At the GGA-PBEsol level, P substituting for S (next to 1 Mo and 2 Re) in MoReS2Te2 [Imm2] (12.5% P) shows a DOS within ~0.4 eV of EF of 0.456 states/eV per atom.

According to optB88-vdW, a neutral Vac_Cu center in CaCuO2 [P4/mmm, no. 123] (32-atom supercell) has a DOS within ~0.4 eV of EF of 0.161 states/eV per atom.

According to DFT-LDA, Hf3ZrN4 [Imm2] has a DOS within ~0.4 eV of EF of 0.241 states/eV per atom.

At the GGA-PBEsol level, L12 PdAu3 [Pm-3m, no. 221] shows a DOS within ~0.4 eV of EF of 0.380 states/eV per atom.

According to GGA-PBEsol, an In_Ge center in W2MoGeSi5 [P1, no. 1] (site fraction 1/4) has a DOS within ~0.4 eV of EF of 0.175 states/eV per atom.

According to GGA-PBE, a neutral Vac_Ga center in HfAgGa2 [P4/mmm, no. 123] (32-atom supercell) has a DOS within ~0.4 eV of EF of 0.421 states/eV per atom.

At the LAK level, AgIr3 [Pm-3m, no. 221] shows a DOS within ~0.4 eV of EF of 1.403 states/eV per atom and a ΔE_mix vs. Fm-3m Ir and Fm-3m Ag of 508.5 meV atom⁻¹.

According to GGA-PBEsol, Hf2TiCN2 [P3m1, no. 156] has a DOS within ~0.4 eV of EF of 0.284 states/eV per atom.

According to DFT-LDA, ZrMoS4 [Pmma] has a DOS within ~0.4 eV of EF of 0.563 states/eV per atom.

At the MS2 level, HgGeN2 [P3m1, no. 156] shows a DOS within ~0.4 eV of EF of 0.143 states/eV per atom.

At the vdW-DF-cx level, tetragonal BaFe2As2 (remark: doubtful) shows a DOS within ~0.4 eV of EF of 0.801 states/eV per atom.

At the GGA-PBEsol level, Si7C [P-43m, no. 215] shows a DOS within ~0.4 eV of EF of 0.104 states/eV per atom and a ΔE_mix vs. Fd-3m C and Fd-3m Si of 171.7 meV atom⁻¹.

At the GGA-PBEsol level, B substituting for N in TiN [I4/mmm] (under -1% of biaxial strain in the (001) plane, 1 in 16) shows a DOS within ~0.4 eV of EF of 0.381 states/eV per atom.

At the r²SCAN level, W2CrN3 [P1, no. 1] shows a DOS within ~0.4 eV of EF of 0.357 states/eV per atom, a spin polarization near the Fermi level of 44.20 % and a highest spin moment of any atom of 2.377 μB.

At the GGA-PBEsol level, a neutral H_i center in CoNiSi4 [P4/mmm, no. 123] (24-atom supercell) shows a DOS within ~0.4 eV of EF of 0.161 states/eV per atom.

According to PBE+D3(BJ), a P_Se center (site 2 of 3) in TaMoSSe3 [P3m1, no. 156] (x_P = 16.7%) has a DOS within ~0.4 eV of EF of 0.421 states/eV per atom.

According to r²SCAN, Mn substituting for Li in LiPdAl2 [Fm-3m] (1 in 8) has a DOS within ~0.4 eV of EF of 0.237 states/eV per atom.

According to r²SCAN, HfZrTiN3 [P3m1, no. 156] has a DOS within ~0.4 eV of EF of 0.338 states/eV per atom.

According to DFT-LDA, Ge substituting for Si in MnP-type NiSi [Pnma] (6.25% Ge) has a DOS within ~0.4 eV of EF of 0.274 states/eV per atom.

According to PBE+D3, LiHg3 [P6_3/mmc, no. 194] (biaxially strained by +1.2% in the (0001) plane) has a DOS within ~0.4 eV of EF of 0.281 states/eV per atom.

At the DFT-LDA level, an Al_Zn center in VZn3 [Pm-3m, no. 221] (site fraction 1/24) shows a DOS within ~0.4 eV of EF of 0.451 states/eV per atom.

At the GGA-PBEsol level, rock-salt ScC shows a DOS within ~0.4 eV of EF of 0.705 states/eV per atom.

According to r²SCAN, KHg2 [Imma, no. 74] has a DOS within ~0.4 eV of EF of 0.460 states/eV per atom.

At the GGA-PBEsol level, Ge7C [P-43m, no. 215] shows a DOS within ~0.4 eV of EF of 0.138 states/eV per atom.